1. Mg-Ti co-doped wurtzite AlN with 8.33% Mg and 8.33% Ti on the cation sites, unstressed, disorder represented by a single Al40Mg4Ti4N48 quasirandom cell: LDA (remark: the same calculation in HSE06 missed its lab check) calculated Eg (counting any defect levels) 1.97 eV
2. Si28B6P4O75 glass (a borophosphosilicate with Si, B and P in the atomic proportions 14:3:2), reaction B-O + H2 → B-H + H-O of one molecule with one B-O bond, at one 1.37 Å bond of the attacked BO3 unit, selected for low transition-state energy, the leaving O bridging 1 B and 1 Si at an angle of 129°: transition-state theory on r2SCAN+rVV10 (remark: not checked against measurements; the glass is a bond-switching model; may be several orders of magnitude too high; the highest of 2 saddles; no tunnelling or back reaction) decadic logarithm of the rate coefficient in s⁻¹ for a molecule in the site neighbouring the bond at 25 °C -10.3, log10 of the rate in s⁻¹, normalized per bond, at the equilibrium gas loading for 1 bar and 25 °C -24.2
3. Mo in place of one Rh atom 4.5 Å below the stepped Rh(211) surface: rev-vdW-DF2 z(Mo) − z(top atoms of clean surface) -4.54 Å, Mo offset from the lattice site 0.01 Å, shortest d(Mo–Rh) 2.66 Å, partial charge on Mo from Bader analysis 0.96 e, largest host-lattice atomic displacement u_max 0.04 Å
4. magnesium-doped ZrO2 in the polar Pca2_1 phase, Mg on 3.12% of cation sites with compensating V_O on 1.56% of O sites, Zr31MgO63 SQS (one configuration), (111) film, in-plane strain +2% biaxial, single domain, long axis labelled 1, polarization axis labelled 3 with its sense taken from the fluorite parent: LDA (remark: not checked against measurements) elastic tensor component C44 66 GPa, elastic tensor component C55 59 GPa, elastic tensor component C66 95 GPa
5. Cl-terminated Si(100)-(2×1), one Cl per surface dimer atom, reaction MoO2Cl2 → MoO2Cl2(Cl)* (in which the surface's Si-Cl bond parts, with what it took from the surface in brackets), slab cell with a surface area of 1.18 nm²: r2SCAN+rVV10 dTS(O–Si) of the bond formed in the reaction 1.85 Å, dTS(Si–Cl) of the bond cleaved in the reaction 2.26 Å, lower bound on ν_imag of the transition state 31 1/cm, zero-point vibrational energy (ZPVE) correction to the transition-state energy vs separated reactants 0.01 eV
6. SiH2I2(a) → SiH2I(a) + I(a) on Si-terminated t-MoSi2(112) predosed to a coverage of 12.1 O atoms/nm², lateral cell area: 1.24 nm²: harmonic transition-state theory on RPBE//rev-vdW-DF2 (remark: the layer has a lower arrangement that the search missed; the barrier may be too high, as the path starts above the reactants' lowest state; the surface itself rearranges; the layer rearranges into a higher form than its reference, and a lower one may exist; may include a further rebuilding of the surface) log10(sr) at 300 °C, with sr the reactive sticking coefficient without blocking by the layer -38.5
7. V lattice-matched in-plane to an W(100) substrate, 1-ML overlayer: r2SCAN+rVV10 (remark: the slab's magnetism may be an artefact) work function Φ 3.53 eV, minimum first-layer–substrate W distance 2.64 Å, average Bader charge of the first-layer atoms 0.53 e, magnitude of the Hirshfeld spin population N↑ − N↓ per atom in the top layer 1.89 μB, top-layer d-band centroid relative to the Fermi energy 0.89 eV
8. solid-phase Sn(C14H22N2), molecular crystal, space group Cmcm, 2 formula units per primitive cell: rev-vdW-DF2 (remark: this method missed its lab check on differences between like compounds; melting and decomposition are ignored; this method overstates metal-organics' vapor pressures, on average over tenfold; this functional's sublimation energies depend on the pseudopotentials) log10(p_vap/Pa) at 25 °C -3.6, log10(p_vap/Pa) at 100 °C 0.3, log10(p_vap/Pa) at 150 °C 2.0, log10(p_vap/Pa) at 200 °C 3.4, sublimation temperature T_sub at a vapour pressure of 1 mmHg 426 K